Calculated properties

NaZnPO4 (sodium zinc phosphate) [P21/c], point defect Zn(Na) by r2SCAN with HSE06 band edges -> (+/0) defect level above the top of the valence band 4.77 eV, donor ionization energy (+/0) 1.10 eV, acceptor ionization energy (0/-) 4.86 eV, (0/-) defect level below the bottom of the conduction band 1.01 eV
ordered Hf0.5Zr0.5O2 [Pc], W(Hf)–V(Hf) pair, an ordered alloy by r2SCAN (remark: W_Hf–v_Hf(-4) may not be converged; W_Hf–v_Hf can rearrange into a lower defect; v_Hf can rearrange into a lower defect; a level of W_Hf–v_Hf may be missing) -> binding energy of the complex for W(Hf)⁰ + V(Hf)⁴⁻ → (W(Hf)–V(Hf))⁴⁻ (positive = bound) 0.06 eV
PdGeS3 [C2/m], interstitial Pd, in the growth that favours it most by r2SCAN+rVV10 with HSE06 band edges (remark: further charges may be stable) -> defect formation energy of the +2 charge state for E_F at the valence band edge -0.06 eV, defect formation energy of the +1 charge state for E_F at the valence band edge 0.26 eV, defect formation energy of the 0 charge state for E_F at the valence band edge 1.26 eV
Zn2As2O7 (zinc pyroarsenate) [C2/c], point defect V(Zn), site 8f at 0.18 0.31 0.71, in the growth that favours it most by r2SCAN with HSE06 band edges -> formation energy (E_F = E_g/2) 3.29 eV
chalcopyrite cadmium silicon arsenide, point defect As(i), in the growth that favours it most by r2SCAN with HSE06 band edges -> formation energy (E_F = E_g/2) 2.77 eV
(001) Nb7S12 surface [C2/m], 3 S termination above 3 Nb by r2SCAN+rVV10 -> Nb magnetic moment (topmost sites, within atomic spheres) 0.02 Bohr magnetons
Bi2NiGaO6 [R3] by r2SCAN -> formation energy -1.35 eV atom⁻¹
Pb0.5Sn0.5O [P4/nmm], random alloy by r2SCAN+rVV10 -> average Pb–O nearest-neighbor distance 2.33 angstrom, average Sn–O nearest-neighbor distance 2.20 angstrom
(110) BaSi2O2N2 surface [Pbcn], SiN termination above O, from the bulk band edges by HSE06 -> ionization potential 5.83 eV
YFeCoB2 [I-4m2], (001) surface, ending in B over FeCo and, on the other side, ending in Y over B by r2SCAN -> average surface energy 2.05 J/m², average tensile surface stress (τ_11 + τ_22)/2 0.5 N/m
(11-20) lithium niobate-type magnesium metatitanate surface, O termination above O and O by r2SCAN -> direction-averaged surface stress (tensile positive) 3.8 N/m
ZrP2O7 (zirconium diphosphate) [Pnnm], point defect Al(Zr), in the growth that favours it most by r2SCAN with HSE06 band edges (remark: further charges may be stable; The perfect crystal gains by a distortion that a defect or a carrier set off in another calculation, so it is probably unstable at 0 K, and these numbers are for the undistorted form) -> defect formation energy of the 0 charge state for E_F at the valence band edge 1.90 eV, defect formation energy of the -1 charge state for E_F at the valence band edge 3.85 eV